Calculated properties

Crystal  Case  Method  Remark  Result
monoclinic HfO2 with a fluorinated (001) face carrying bridging fluorine at an areal density of 7.6 nm⁻²  Cl atom (in ClF2; bonded to 2 F, and to O of the surface) of reacted ClF3 (split into ClF2 (on O) and F (on Hf)), coverage 0.95 per nm²  r2SCAN on r2SCAN+rVV10 geometries  one of several forms of this termination; the surface is metastable, as it has a lower form; other products may be lower  ground-state QTAIM charge of Cl 1.24 e
pristine p(2×2)-reconstructed Si(100) with buckled dimers  Cl atom (bonded to Si of the surface; one of 2 alike) of reacted MoCl5 (split into Cl3Mo (on Si) and 2 × Cl (on Si)), coverage 0.85 per nm²  r2SCAN on r2SCAN+rVV10 geometries  other products may be lower  ground-state QTAIM charge of Cl -0.75 e; Bader charge on Cl in the core-hole state, including the charge of the hole -0.02 e; screening electrons gained by the adsorbate with the core hole (Bader count, which overstates charge transfer) 0.15; difference between the highest and lowest initial-state Cl 2p3/2 shifts of like atoms 0.10 eV
bare Pt(111) slab  Cl atom (in Cl4Ta; bonded to Ta, and to Pt of the surface; one of 2 alike) of the adsorbed product of the step TaCl5 → TaCl4* + Cl*, coverage 0.94 per nm²  r2SCAN on r2SCAN+rVV10 geometries  the program warned about the relaxation's electronic state; the product may have lower forms  ground-state QTAIM charge of Cl -0.45 e; Bader charge on Cl in the core-hole state, including the charge of the hole 0.01 e; screening electrons gained by the adsorbate with the core hole (Bader count, which overstates charge transfer) 0.66; difference between the highest and lowest initial-state Cl 2p3/2 shifts of like atoms 0.28 eV
bare Mo(110)  Cl atom (in Cl3OW; bonded to W, and to 2 Mo of the surface) of reacted WOCl4 (split into Cl3OW (on Mo) and Cl (on Mo)), coverage 0.89 per nm²  r2SCAN on r2SCAN+rVV10 geometries  other products may be lower  ground-state QTAIM charge of Cl -0.62 e; Bader charge on Cl in the core-hole state, including the charge of the hole -0.11 e; screening electrons gained by the adsorbate with the core hole (Bader count, which overstates charge transfer) 0.65
one additional Cl atom incorporated in an amorphous Ti42C17N41 matrix  in one cell, at the most stable site, with nearby atoms Ti 2.58, Ti 2.86, Ti 2.87, N 2.95, Ti 3.05, Ti 3.17 Å away  r²SCAN  a most stable site has a host atom moved to another place, and a lower one may have been missed; a learned potential made the glass  atoms-in-molecules (AIM) net charge on the Cl atom -0.77 e; approximate V̄_Cl per atom 0.1 Å³; maximum atomic displacement in the host (occurring for C) 2.20 Å